Calculated properties

[GGA-PBEsol] Si2AsN3 (P21) (remark: doubtful: the cell and its end members may not have kept one structure): energy of mixing from SiN2 and SiAs2 in the Pa-3 structure = 359.3 meV/atom